Tl2CaS2 [R-3m] by HSE06 with spin-orbit coupling where it matters, at 300 K → density of states effective mass of holes calculated with the HSE06 hybrid functional 0.41 m_e, HSE06 electron DOS mass 2.44 m_e
TiSnO3 (titanium tin oxide) [P-31c], carriers: holes by HSE06 with spin-orbit coupling where it matters, at 300 K → density of states effective mass of holes calculated with the HSE06 hybrid functional 0.47 m_e